Computed values

Q: What does G0W0 from r2SCAN give for MoNi₂O₄ (Fd3̄m) (start: r²SCAN)?
A: The r2SCAN+G0W0 band gap is 1.28 eV, the smallest direct QP gap between same-spin bands from single-shot GW on r2SCAN is 1.36 eV, the CBM spin splitting (G0W0, r²SCAN starting point) is 0.74 eV and the spin splitting ΔE_VBM (G₀W₀/r²SCAN) is 1.37 eV.

Task: estimate the G0W0 from r2SCAN result for Co₃O₄ (Fd3̄m) (start: r²SCAN).
Answer: r2SCAN+G0W0 band gap 1.92 eV, smallest direct QP gap between same-spin bands from single-shot GW on r2SCAN 1.95 eV, CBM spin splitting (G0W0, r²SCAN starting point) 0.00 eV and spin splitting ΔE_VBM (G₀W₀/r²SCAN) 0.00 eV